- ordered In$_{0.25}$Sc$_{0.75}$N (No. 160), +3.6% biaxial strain in the (0001) plane: DFT-PBEsol (remark: doubtful) directionally averaged hole effective mass (harmonic mean) 0.673 mₑ
- RhC6N6H3 (P-31m), +1.2% biaxial strain in the (0001) plane: GLLB-SC directionally averaged hole effective mass (harmonic mean) 3.009 mₑ